TiTaMnNi (F-43m), with the lattice vectors of TiTaMnIr by HSE06 -> net magnetic moment 0.49 μB per atom
SrYScTe4 (P2/m), +2.4% (001) biaxial strain by r2SCAN -> energy relative to the unstrained cell 8.663 meV/atom, mean in-plane stress, positive in tension 1.560 GPa
Ti2PtCuAl2 (P-6m2) by EAM (force field) (remark: without LO-TO splitting) -> highest zone-center phonon frequency 318 cm⁻¹
LaCoPoO6 (P312) by r2SCAN -> lowest optical phonon at the zone centre (negative if imaginary) 115.0 cm⁻¹
ordered Mg0.625Cd0.125Zn0.25O (P4/mmm) by MACE-MPA-0 (machine-learned potential) -> volume 10.5 Å³ per atom
ordered Sn0.5Ge2.5C (Cmm2) by LDA -> volume 17.2 Å³ per atom
AlRh (Cmmm) by PET-OMAD-S (machine-learned potential) -> volume 13.1 Å³ per atom
stannite Cu2HgGeS4 (I-42m) by PBE0 -> calculated band gap 1.73 eV [lab value: Cu2HgGeS4 (high-temperature orthorhombic, Pmn21): band gap = 1.6 eV]
Ga7PBi6 (I-4m2) by PBEsol -> formation energy 0.04 eV per atom
In2Sb (P6_3/mmc) by MACE-MPA-0 (machine-learned potential) -> formation energy 0.00 eV per atom
YScCuAg (F-43m) by PBEsol -> lowest optical phonon at the zone centre (negative if imaginary) 67.76 cm⁻¹, electron-phonon coupling constant λ 0.514, electrons' mean free path at 300 K 4.136 nm
AgC2N3 (Pnma) by r2SCAN -> longest distance from C to its first shell of neighbours 1.287 Å
IrO2 (P42/mnm), +2% uniaxial strain along [110] by HSE06 -> density of states within about 0.2 eV of the Fermi level 0.389 states/eV per atom
InB4NP4 (R3m) by HSE06 -> formation energy -0.35 eV per atom
wurtz-stannite Ag2ZnSiS4, +1% (001) biaxial strain by PBEsol+D3 -> volume 19.7 Å³ per atom
Cs6AgAuO2 (P-6m2) by r2SCAN -> volume 39.1 Å³ per atom
CaBe2PAs (I4mm) by PBEsol (remark: without LO-TO splitting) -> highest zone-center phonon frequency 553 cm⁻¹
SrCa2Se3 (P-3m1) by HSE06 -> lattice constant a 4.279 Å, lattice constant c 10.49 Å, density 4.041 g/cm³, mean distance to the nearest neighbour 3.009 Å, mean distance from Se to its 6 nearest neighbours 3.027 Å
YPt3P (P4mm) by rSCAN -> formation energy -1.10 eV per atom
NbVAu2 (P4/mmm), +1.5% (110) biaxial strain, out-of-plane dimension fixed by optPBE-vdW -> lowest optical phonon at the zone centre (negative if imaginary) 62.49 cm⁻¹
Au2In2B (Immm) by PET-MAD-S 1.6 (machine-learned potential) -> formation energy 0.32 eV per atom
Cu3Au-type VIr3 by HSE06 -> lowest optical phonon at the zone centre (negative if imaginary) 118.2 cm⁻¹
ordered In0.5Ga0.5S0.5Se0.5 (R3m) by r2SCAN+D4 -> calculated smallest direct gap 1.069 eV
YAgNiGe2 (I-4m2) by PBEsol -> resistivity times mean free path, ρλ (in the basal plane) 16.67 10⁻¹⁶ Ω m², resistivity times mean free path, ρλ (along c) 9.149 10⁻¹⁶ Ω m², Poisson's ratio (Hill average) 0.319, longitudinal speed of sound in a polycrystal 4.816 km/s, transverse speed of sound in a polycrystal 2.481 km/s, elastic Debye temperature 319.8 K
RbY2TlSe4 (P-6m2) by r2SCAN -> hole mass (harmonic mean over directions) 0.752 m_e
L12 Ni3Al, uniaxially strained by +1% along [001] by PET-OMat-S (machine-learned potential) (remark: without LO-TO splitting) -> highest zone-center phonon frequency 331 cm⁻¹
Be2ZnCdSe4 (Pm) by HSE06 -> calculated band gap 2.81 eV
SrAu2Al (R-3m), on the lattice of SrPt2Al by optB88-vdW -> density of states within about 0.2 eV of the Fermi level 0.526 states/eV per atom, mean Fermi velocity 6.948 10⁵ m/s
ZnPbSSe (P-6m2) by r2SCAN+rVV10 -> lowest optical phonon at the zone centre (negative if imaginary) -48.51 cm⁻¹
Sn2P2Te5 (P-3m1) by r2SCAN+rVV10 -> lattice constant a 4.146 Å, lattice constant c 17.08 Å, density 6.120 g/cm³, mean distance to the nearest neighbour 2.917 Å
LuLi2GaS4 (I-4) by r2SCAN -> static dielectric constant 7.0
TaRh (P4/mmm) by HSE12 -> density of states within about 0.2 eV of the Fermi level 0.594 states/eV per atom, mean Fermi velocity 7.777 10⁵ m/s, shear modulus (Hill average) 90.77 GPa, Young's modulus (Hill average) 244.7 GPa, elastic constant C11 399.1 GPa, elastic constant C12 195.2 GPa